| Formula | Symmetry | System | Method | Remark | Result | experiment |
|---|---|---|---|---|---|---|
| W2Pt3Pd | Pmm2 | (110) surface, 6.8 Å film | DFT (r2SCAN) | - | density of states within about 0.2 eV of the Fermi level 0.674 states/eV per atom | - |
| Si$_{2}$CGe | No. 12 | (010) surface, 5.3 Å film | hybrid DFT (HSE06) | doubtful: it includes the strain energy of another functional's geometry | surface energy 0.95 J/m2 | - |
| Pd$_{2}$B | No. 58 | - | optB86b-vdW | - | density of states within about 0.4 eV of the Fermi level 0.268 states/eV per atom | - |
| CoTi | No. 63 | (001) surface, 6.0 Å film | hybrid DFT (HSE06) | - | computed band gap 0.00 eV | bulk CoTi (Pm-3m): band gap 0 eV (a metal, no gap) |
| Pd$_{8}$Pt$_{3}$Mg$_{2}$ | No. 2 | - | hybrid DFT (HSE06) | - | density of states within about 0.4 eV of the Fermi level 0.761 states/eV per atom | - |
| Ag$_{5}$HfMg$_{4}$ | No. 123 | (101) surface, 12.5 Å film | DFT (PBEsol) | - | density of states within about 0.2 eV of the Fermi level 0.493 states/eV per atom | - |
| Sn$_{2}$Ga$_{3}$PtY$_{3}$ | No. 189 | (10$\bar{1}$0) surface, 6.3 Å film | SG4 | - | computed band gap 0.00 eV | - |
| MnSmSi | No. 129 | (100) surface, 7.8 Å film | DFT (PBEsol) | - | mean distance to the nearest neighbour 2.515 Å; distance between the film's outermost nuclei 6.258 Å; shortest distance between two atoms 2.292 Å | - |